Simulation summary

crystal	space group	system	functional	remark	result
HfTiCoIn(110) surface	P4mm	4.2 Å thick layer	PBEsol	-	net moment 0.00 μB/atom
Hf4GeC2Bi(11-20) surface	P-6m2	6.7 Å thick layer	HSE06	-	work function 3.67 eV
Ba2GaSnAs	P21/m	-	r2SCAN	-	lattice constant a 7.996 Å; lattice constant b 4.637 Å; lattice constant c 10.22 Å; density 4.943 g/cm³; mean distance to the nearest neighbour 2.778 Å; β of the conventional cell 107.5 °
Pt3Au12Ag	P4/mmm	Ga substituting for Au (site 4 of 5), 1 in 24	HISS	-	density of states within about 0.4 eV of the Fermi level 0.210 states/eV per atom
Ga3AlP2Sb2	Amm2	neutral Al vacancy, 32-atom cell, from the pure elements	rMS-RPBEl	doubtful: it includes the strain energy of another functional's geometry	defect formation energy 2.47 eV
ZnCd3Hg2S4Se2	P1	-	Stillinger-Weber (force field)	-	transverse speed of sound in a polycrystal 2.288 km/s; elastic Debye temperature 259.8 K
MgLaAgIn	F-43m	-	HLE17	-	density of states within about 0.4 eV of the Fermi level 1.032 states/eV per atom
Na3Mg2BiO6	C2/m	neutral Li interstitial defect (Li_i), 36 atoms per supercell	HSE06	-	calculated widest gap near the Fermi level 2.646 eV; calculated gap between filled and empty levels 0.733 eV; net spin moment of the cell 1 μB; largest spin moment on one atom 0.156 μB